DFT results

When the reaction SiHCl3* → SiCl3* + H* on Si-terminated C54-TiSi2(111) precovered with 3.9 (Cp) per nm² (in-plane cell area 1.82 nm²) is calculated with rev-vdW-DF2 (remark: the layer has a lower arrangement that the search missed; DFT didn't follow the whole path; the saddle is mainly another motion than the bond's breaking), the Si-H separation at the saddle point for the dissociating bond is 1.65 Å, the TS imaginary mode frequency with a frozen slab (absolute value) is 428 1/cm, the net Bader charge of the adsorbate at the transition state is -0.45 e and the change in forward activation energy on including zero-point energy is -0.08 eV.
We ran rev-vdW-DF2 on the reaction SiH3N(CH3)2* → SiH2N(CH3)2* + H* on Si-terminated IrSi(011) (axes b < a < c) precovered with 3.8 N(CH3)2 per nm² (in-plane cell area 1.57 nm²) (remark: the layer rearranges into a higher form than its reference, and a lower one may exist) and found that its Si-H separation at the saddle point for the dissociating bond is 1.55 Å, its TS imaginary mode frequency with a frozen slab (absolute value) is 80 1/cm, its net Bader charge of the adsorbate at the transition state is -0.06 e and its change in forward activation energy on including zero-point energy is -0.07 eV.